We ran DFT-r2SCAN on an O atom (neighbours Ga at 1.85 Å (which has 3 O), Ga at 1.90 Å (5 O), Zn at 1.98 Å (5 O); 3.13 Å from the defect) at an O vacancy (charge +1; the missing O was bonded to 1 In, 1 Ga and 2 Zn; nearest metals Ga at 1.8 Å, Zn at 2.1 Å, Zn at 2.5 Å, In at 2.6 Å and Ga at 3.5 Å) in a-InGaZnO4 model prepared by cooling at 3 K/ps (remark: not checked against measurements; a learned potential made the glass; it may ionize in a larger cell; this form is never the stable one in HSE06) and found that its one-third of the trace of the ¹⁷O hyperfine tensor is -53.5 MHz, its ¹⁷O hyperfine tensor eigenvalue closest to zero is -43.4 MHz, its principal value of A(¹⁷O) with the second-largest magnitude is -43.6 MHz and its ¹⁷O hyperfine principal value (largest in magnitude) is -73.5 MHz.